[optB88-vdW] Sc3Sb2S (11-20) (P-3m1, No. 164), 7.8 Å thick film: density of states within about 0.2 eV of the Fermi level = 0.480 states/eV per atom
[r²SCAN] tungsten digermanide (001) (Pnma, No. 62), 8.5 Å thick film: density of states within about 0.2 eV of the Fermi level = 0.423 states/eV per atom
[rev-vdW-DF2] Y5P4Sb (11-20) (R-3m, No. 166), 8.0 Å thick film: density of states within about 0.2 eV of the Fermi level = 0.181 states/eV per atom
[GGA-PBEsol] Sr2ZnAl3 (010) (Cm, No. 8), 9.4 Å thick film: density of states within about 0.2 eV of the Fermi level = 0.724 states/eV per atom
[HSE] ScZr2Zn5 (100) (I4/mmm, No. 139), 8.9 Å thick film: density of states within about 0.2 eV of the Fermi level = 0.565 states/eV per atom
[LDA] UAuSn (P63/mmc), (11-20) surface, 10.0 Å film: density of states within about 0.2 eV of the Fermi level = 1.700 states/eV per atom, spin polarisation near the Fermi level = 55.42 %, largest spin moment on one atom = 2.400 μB
[LDA] V4GeSiN2 (P-6m2), (11-20) surface, 4.4 Å film: density of states within about 0.2 eV of the Fermi level = 0.831 states/eV per atom
[HSE] Ti2Mo3Si3 (010) (Ibam, No. 72), 9.7 Å thick film: density of states within about 0.2 eV of the Fermi level = 0.414 states/eV per atom
[r²SCAN] IrRh2Ni2Al5 (P4/mmm, No. 123): density of states within about 0.2 eV of the Fermi level = 0.407 states/eV per atom
[r²SCAN] CaGa4 (C2/m): density of states within about 0.2 eV of the Fermi level = 0.146 states/eV per atom
[GGA-PBEsol] TiW8 (110) (I4/mmm, No. 139), 20.1 Å thick film: density of states within about 0.2 eV of the Fermi level = 0.503 states/eV per atom
[r²SCAN] PtNi3Al6 (11-20) (P3m1, No. 156), 4.1 Å thick film: density of states within about 0.2 eV of the Fermi level = 0.699 states/eV per atom
[r²SCAN] Nb4V2Mo3 (P-3m1, No. 164): density of states within about 0.2 eV of the Fermi level = 1.027 states/eV per atom
[GGA-PBEsol] Ni3Sn-type UPt3 (0001), 9.9 Å thick film: density of states within about 0.2 eV of the Fermi level = 1.764 states/eV per atom, spin polarisation near the Fermi level = 79.30 %, largest spin moment on one atom = 1.604 μB
[r2SCAN+SOC] LaScNi2Sn2 (10-10) (P-3m1, No. 164), 11.5 Å thick film: density of states within about 0.2 eV of the Fermi level = 0.755 states/eV per atom
[HSEsol] AuBi (P63/mmc), (10-10) surface, 7.9 Å film (remark: doubtful): density of states within about 0.2 eV of the Fermi level = 0.241 states/eV per atom
[HSE] Sc4Te4Se (110) (C2/m, No. 12), 7.5 Å thick film: density of states within about 0.2 eV of the Fermi level = 0.493 states/eV per atom
[r²SCAN] TaAu5 (10-10) (P-62m, No. 189), 17.1 Å thick film: density of states within about 0.2 eV of the Fermi level = 0.476 states/eV per atom
[GGA-PBEsol] Au2Cu, film with its surfaces parallel to the (001) planes, ~11 Å thick, outermost Au replaced by Pd: density of states within about 0.2 eV of the Fermi level = 0.513 states/eV per atom
[HSEsol] Ca4RhAg3 (10-10) (R-3m, No. 166), 5.8 Å thick film: density of states within about 0.2 eV of the Fermi level = 0.419 states/eV per atom
[r2SCAN+SOC] Pt2Ag3 (P42/m), (110) surface, 8.9 Å film: density of states within about 0.2 eV of the Fermi level = 0.584 states/eV per atom
[r²SCAN] Co2PtNi3Al6 (P2/m), (100) surface, 6.1 Å film (remark: doubtful): density of states within about 0.2 eV of the Fermi level = 0.412 states/eV per atom, spin polarisation near the Fermi level = -14.75 %
[rMS-RPBEl] BaPdInGa (R3m), (11-20) surface, 8.9 Å film (remark: doubtful): density of states within about 0.2 eV of the Fermi level = 0.569 states/eV per atom
[r²SCAN] Y4SeS2 (R-3m), (11-20) surface, 9.6 Å film: density of states within about 0.2 eV of the Fermi level = 0.724 states/eV per atom